DFT results

zinc-blende boron monoarsenide, point defect C_B, charge state +1
functional: DFT-r2SCAN
off-centre shift of carbon relative to the lattice site: 0.00 angstrom

rutile stannic oxide, point defect C_O, q = +4, off-site relaxation to a geometry resembling C_i + neighboring vacancy
functional: DFT-r2SCAN
off-centre shift of carbon relative to the lattice site: 2.97 angstrom

β-trisilicon tetranitride, point defect C_N, N 2c site on the threefold axis, -1 charge state
functional: DFT-r2SCAN
off-centre shift of carbon relative to the lattice site: 0.00 angstrom

aluminium nitride, point defect C_Al, uncharged, unpaired electrons: 1, C shifted off its ideal site
functional: DFT-r2SCAN
off-centre shift of carbon relative to the lattice site: 0.59 angstrom

gallium(III) arsenide, point defect C_As, charge state -1
functional: DFT-r2SCAN
off-centre shift of carbon relative to the lattice site: 0.00 angstrom

zinc-blende GaSb (space group F-43m), C on Sb's site, charge -1
functional: DFT-r2SCAN
off-centre shift of carbon relative to the lattice site: 0.00 angstrom

gallium(III) phosphide, point defect C_P, charge state -1
functional: DFT-r2SCAN
off-centre shift of carbon relative to the lattice site: 0.00 angstrom

alpha-aluminium oxide (space group R-3c), point defect C_O, charge state -2
functional: DFT-r2SCAN
off-centre shift of carbon relative to the lattice site: 0.01 angstrom

aluminium antimonide, point defect C_Al, charge state +1
functional: DFT-r2SCAN
off-centre shift of carbon relative to the lattice site: 0.00 angstrom